compound, symmetry, method, result, measured
cubic LuH3, -, r2SCAN, crystallographic density D_x 9.55 g/cm³; energy above the convex hull of competing phases 116 meV atom⁻¹; E_coh 3.40 eV/atom; DOS at the Fermi level 0.07 per eV per atom, "LuH3 (hexagonal, P-3c1): density = 8.36 g/cm³"
Cs2AgSbCl6 double perovskite, Fm-3m, "a calculation of effective masses (r2SCAN on HSE06+D3's structure, without spin-orbit coupling)", minimum eigenvalue of the hole effective-mass tensor 0.43 m0; maximum eigenvalue of the hole effective-mass tensor 0.43 m0; vertical energy spacing from the valence band edge to the next band below 1.36 eV; minimum interband spacing to the next-higher band over near-edge electron states 1.93 eV; minimum energy spacing between the highest and second-highest valence bands near the band edge 1.26 eV, -
Ba2KSbS4, Cm, r2SCAN+rVV10, net magnetization 0.00 μ_B/atom, -
Ti3Cd2 intermetallic, I4/mmm, r2SCAN, V/N 18.5 Å³ per atom, -
RhLuO3 perovskite, -, r2SCAN, computed energy gap 1.37 eV, "band gap = 2.2 eV (perovskite, approximate value)"
HgICl, I212121, HSE06+D3, V/N 34.2 Å³ per atom, -
PtSbP, P2_13, HSE06+D3, computed energy gap 0.93 eV, -
rubidium lithium beryllium fluoride RbLiBe2F6, P1, r2SCAN+rVV10, frequency of the lowest-lying optic mode at the zone centre 84 cm⁻¹; highest Γ-point phonon frequency including LO–TO splitting 1012 cm⁻¹, -